DFT results

At the r2SCAN meta-GGA level, the oxygen vacancy complexed with 2 F in the vicinity of the interface of amorphous Al2O3 with bixbyite-type In2O3(001) (5.2 Å into the amorphous Al2O3 from interface 1) (remark: one site in one model; a nearby site is lower; a lower state of another sort isn't counted; a lower structure may be missing; not checked against measurements) shows a passivation reaction energy with respect to F2 molecules, with the Fermi level at midgap of bixbyite In2O3 (negative = exothermic) of -7.72 eV and a passivation reaction energy (negative if exothermic) from 2 HF, releasing H2 (Fermi level at mid-gap of bixbyite In2O3) of -2.08 eV.

According to r2SCAN meta-GGA, an O vacancy with added 2 F near the interface of amorphous Al2O3 on amorphous InGaZnO4 (0.4 Å into the amorphous Al2O3 from interface 2) (remark: one site in one model; includes a wider rearrangement of the stack; an unsure charge correction; a lower structure may be missing; not checked against measurements) has a ΔE_pass relative to F2 molecules, EF at mid-gap of a-InGaZnO4 (negative = exothermic) of -6.33 eV and a ΔE for passivation by 2 HF with H2 released, negative if exothermic, EF at mid-gap of a-InGaZnO4 of -0.69 eV.

According to r2SCAN meta-GGA, substitutional C on the O site plus added F near the a-SiO2/a-InGaZnO4 heterointerface (interface model 2) (4.0 Å into the amorphous InGaZnO4 from interface 1) (remark: one site in one model; includes a wider rearrangement of the stack; an unsure charge correction; not checked against measurements) has a ΔE_pass relative to F2 molecules, EF at mid-gap of a-InGaZnO4 (negative = exothermic) of -3.42 eV and a reaction energy for passivating the defect with HF and liberating 1/2 H2, Fermi level at the middle of the amorphous InGaZnO4 band gap (exothermic negative) of -0.60 eV.

At the HISS level, a Ge dangling bond (backed by three O) with added F near the interface of nitrided GeO2 on Ge(001) (5.1 Å into the amorphous GeO2 from interface 1) (remark: one site in one model; the site was built around H, so may be tight; a lower structure may be missing; not checked against measurements) shows a ΔE_pass (molecular F2 reference, EF at Ge midgap, negative if exothermic) of -4.81 eV and a defect passivation energy with HF as the reactant and 1/2 H2 as the byproduct (Fermi energy at the center of the germanium bandgap, negative if exothermic) of -1.77 eV.

At the HISS level, an O vacancy with added F near the interface of amorphous Al2O3 on amorphous InGaZn4O7 (6.4 Å into the amorphous InGaZn4O7 from interface 1) (remark: one site in one model; a lower structure may be missing; not checked against measurements) shows a ΔE_pass relative to F2 molecules, EF at mid-gap of a-InGaZn4O7 (negative = exothermic) of -3.83 eV and a reaction energy for passivating the defect with HF and liberating 1/2 H2, Fermi level at the middle of the amorphous InGaZn4O7 band gap (exothermic negative) of -0.79 eV.

According to HSE06 hybrid DFT, a Si dangling bond (backed by three Si, a model of the Pb1 centre) with added F near the interface of Si4O5N2 on Si(001) (1.1 Å into the Si from interface 2) (remark: one site in one model; the site was built around H, so may be tight; a lower structure may be missing; not checked against measurements) has a ΔE_pass (molecular F2 reference, EF at Si midgap, negative if exothermic) of -4.53 eV and a defect passivation energy with HF as the reactant and 1/2 H2 as the byproduct (Fermi energy at the center of the silicon bandgap, negative if exothermic) of -1.63 eV.

At the HISS level, an O vacancy with added 2 F near the interface of SiO2 on Si(001) (model 2) (0.2 Å into the amorphous SiO2 from interface 1) (remark: one site in one model; not checked against measurements) shows a ΔE_pass (molecular F2 reference, EF at Si midgap, negative if exothermic) of -9.31 eV and a passivation reaction energy (negative if exothermic) from 2 HF, releasing H2 (Fermi level at mid-gap of Si) of -3.23 eV.

According to r2SCAN meta-GGA, a Si dangling bond (backed by two O and one Ge) with added F near the interface of SiO2 on Ge(001) (1.1 Å into the amorphous SiO2 from interface 2) (remark: one site in one model; the site was built around H, so may be tight; a lower structure may be missing; not checked against measurements) has a ΔE_pass (molecular F2 reference, EF at Ge midgap, negative if exothermic) of -4.84 eV and a defect passivation energy with HF as the reactant and 1/2 H2 as the byproduct (Fermi energy at the center of the germanium bandgap, negative if exothermic) of -2.02 eV.

At the HISS level, O vacancy with 2 added F atoms near the amorphous HfO2/amorphous In2O3 interface (1.0 Å into the amorphous HfO2 from interface 1) (remark: one site in one model; a lower structure may be missing; not checked against measurements) shows a ΔE_pass relative to F2 molecules, EF at mid-gap of a-In2O3 (negative = exothermic) of -5.68 eV and a ΔE for passivation by 2 HF with H2 released, negative if exothermic, EF at mid-gap of a-In2O3 of 0.41 eV.

According to HSE06 hybrid DFT, defect complex of an oxygen vacancy and an added fluorine atom near the a-HfO2/a-InGa3Zn2O8 heterointerface (0.7 Å into the amorphous InGa3Zn2O8 from interface 2) (remark: one site in one model; a lower structure may be missing; not checked against measurements) has a ΔE_pass relative to F2 molecules, EF at mid-gap of a-InGa3Zn2O8 (negative = exothermic) of -2.85 eV and a reaction energy for passivating the defect with HF and liberating 1/2 H2, Fermi level at the middle of the amorphous InGa3Zn2O8 band gap (exothermic negative) of 0.05 eV.

According to HISS, a Si dangling bond (backed by two Si and one O) with added F near the interface of La-doped HfO2/SiO2 on Si(001) (0.4 Å into the Si from interface 4, the lower (001) face of Si against SiO2) (remark: one site in one model; the site was built around H, so may be tight; a lower structure may be missing; not checked against measurements) has a ΔE_pass (molecular F2 reference, EF at Si midgap, negative if exothermic) of -5.67 eV and a defect passivation energy with HF as the reactant and 1/2 H2 as the byproduct (Fermi energy at the center of the silicon bandgap, negative if exothermic) of -2.63 eV.

According to r2SCAN meta-GGA, an O vacancy with added 2 F near the interface of orthorhombic Hf0.5Zr0.5O2(100) on amorphous SiO2 (0.3 Å into the orthorhombic Hf0.5Zr0.5O2 from interface 1) (remark: one site in one model; not checked against measurements) has a passivation reaction energy (negative if exothermic) exchanging atoms with F2 molecules (Fermi level at mid-gap of orthorhombic Hf0.5Zr0.5O2) of -7.66 eV and a passivation reaction energy (negative if exothermic) from 2 HF, releasing H2 (Fermi level at mid-gap of orthorhombic Hf0.5Zr0.5O2) of -2.02 eV.

According to r2SCAN meta-GGA, defect complex of an oxygen vacancy and an added fluorine atom near the a-HfO2/a-In3GaZn2O8 heterointerface (0.8 Å into the amorphous HfO2 from interface 1) (remark: one site in one model; the defect moves or rebonds away from this site; a lower structure may be missing; not checked against measurements) has a ΔE_pass relative to F2 molecules, EF at mid-gap of a-In3GaZn2O8 (negative = exothermic) of -3.13 eV and a reaction energy for passivating the defect with HF and liberating 1/2 H2, Fermi level at the middle of the amorphous In3GaZn2O8 band gap (exothermic negative) of -0.31 eV.

According to HISS, a dangling bond on a Si atom back-bonded to three Si atoms, with F added, near the interface between Si2N2O and Si(001) (1.0 Å into the Si from interface 2) (remark: one site in one model; the site was built around H, so may be tight; a lower structure may be missing; not checked against measurements) has a ΔE_pass (molecular F2 reference, EF at Si midgap, negative if exothermic) of -4.82 eV and a defect passivation energy with HF as the reactant and 1/2 H2 as the byproduct (Fermi energy at the center of the silicon bandgap, negative if exothermic) of -1.78 eV.